Simulation summary

At the DFT-r2SCAN level, ordered Ba₀.₅Ca₁.₅Au [C2/m, no. 12] shows a plasma frequency of 2.48 eV, a rms Fermi velocity of 3.35 ×10⁵ m/s, a resistivity times mean free path of 29.8 ×10⁻¹⁶ Ω m², a lowest plasma frequency of 2.31 eV, a highest plasma frequency of 2.66 eV and a resistivity times mean free path along best axis of 26.3 ×10⁻¹⁶ Ω m².
According to DFT-r2SCAN, Hf₂VCr₃ [R-3m, no. 166] has a plasma frequency of 2.85 eV, a rms Fermi velocity of 2.46 ×10⁵ m/s, a resistivity times mean free path of 16.5 ×10⁻¹⁶ Ω m², a lowest plasma frequency of 2.76 eV, a highest plasma frequency of 2.90 eV and a resistivity times mean free path along best axis of 16.2 ×10⁻¹⁶ Ω m².
At the DFT-r2SCAN level, Cr₂FeIr₈ [C2/m, no. 12] shows a plasma frequency of 3.01 eV, a rms Fermi velocity of 2.47 ×10⁵ m/s, a resistivity times mean free path of 14.5 ×10⁻¹⁶ Ω m², a lowest plasma frequency of 2.60 eV, a highest plasma frequency of 3.40 eV and a resistivity times mean free path along best axis of 11.3 ×10⁻¹⁶ Ω m².
According to DFT-r2SCAN, ScNi₆Sn₆ [P6/mmm, no. 191] has a plasma frequency of 3.00 eV, a rms Fermi velocity of 3.69 ×10⁵ m/s, a resistivity times mean free path of 22.0 ×10⁻¹⁶ Ω m², a lowest plasma frequency of 2.71 eV, a highest plasma frequency of 3.53 eV and a resistivity times mean free path along best axis of 18.9 ×10⁻¹⁶ Ω m².